Simulation summary

## Nb4AlC2 [Cmcm]
linear response in r2SCAN results
electron-phonon coupling strength: 0.45

## La2Al17 [R-3m], compare: mixture
BEEF-vdW against the same mixture relaxed again results
BEEF-vdW decomposition energy ΔEd (compound minus competing-phase mixture): 21 meV/atom

## BaMn(AsO4)2 [C2/m]
r2SCAN+U results
mean free path at which the normalized cumulative κph reaches 0.5 at 300 K in r²SCAN+U BTE calculations: 3.0 nm
four-phonon contribution to the total scattering rate of heat-carrying phonons at 300 K (BTE, r2SCAN+U): 20.0 %

## defect chalcopyrite mercury gallium selenide
r2SCAN+rVV10 results
formation energy from the elements: -0.6 eV atom⁻¹

## BeIn2Te4 [I-4]
r2SCAN+rVV10 results
formation energy from the elements: -0.4 eV atom⁻¹

## Fe4CoAl5 [P4/mmm], non-spin-polarized
DFT-r2SCAN results
formation energy from the elements: -0.2 eV atom⁻¹

## KMg5Ga3 [Cmcm]
Meep, on r2SCAN results
wire-grid extinction ratio (ER) at λ = 365 nm: 23.8 dB
optical transmission through the wire-grid polarizer (WGP) at 365 nm: 70 %

## Tl2Ge2O7 [Fd-3m]
r2SCAN+rVV10 results
average volume per atom: 11 Å³/atom

## Ca3Ni4Ga4 [I-43m]
DFT-r2SCAN results
compression modulus: 87 GPa

## lithium strontium orthosilicate (Li2SrSiO4) [P3121]
DFT-HSE06 results
calculated minimum direct band gap: 6.68 eV

## ordered Mg0.25Zn0.75Te [I-42m], gap: own, wavelength: 589, thickness: 500
DFT-r2SCAN results
calculated absorption onset relative to the band gap: 0.03 eV
calculated EP at the smallest direct gap: 12.21 eV
589 nm refractive index: 2.79
birefringence at a wavelength of 589 nm: 0.000

## ZnAlAsS [R3m]
DD-r2SCANH with spin-orbit coupling results
calculated VBM–CBM gap: 2.6 eV

## HfZr4C4 [C2/m], (101) surface plane
DFT-r2SCAN results
work function Φ: 3.3 eV

## ferric vanadate (FeVO4) [Cmcm], gap: HSE06, wavelength: 193, thickness: 500
r2SCAN+U results
calculated EP at the smallest direct gap: 0.00 eV

## Y4AuGa12 [Im-3m]
r2SCAN, from the optical spectrum results
plasma frequency ωp of the free electrons: 4.08 eV

## Ca8PbBi5 [I-4]
r2SCAN+rVV10 results
average volume per atom: 32 Å³/atom